[r2SCAN+rVV10] Cs4FeS5 (space group #2): magnetic moment per atom = 0.00 μ_B/atom
[PBE] nickel monophosphide (space group #36): magnetic moment per atom = 0.00 μ_B/atom
[HSEsol] NaLiTl2Te4 (space group #121): magnetic moment per atom = 0.00 μ_B/atom
[r2SCAN] RbCoO2 (space group #63): magnetic moment per atom = 0.00 μ_B/atom